DD-PBE0 on HSE06 geometries predicts that a vacant Al site in corundum (Al2O3) (spin-3/2 center with charge 0 and roughly C3 symmetry) (remark: the ground state is unsure) has a total spin-up minus spin-down population of the Al atoms of -0.04 electrons and a total spin-up minus spin-down population of the O atoms of 3.04 electrons.
HSE06 predicts that a N self-interstitial in wurtzite AlN (P6_3mc) (-2 charge state, S = 1/2, symmetry close to Cs) (remark: this charge is never the stable one) has a total spin-up minus spin-down population of the Al atoms of 0.07 electrons and a total spin-up minus spin-down population of the N atoms of 0.93 electrons.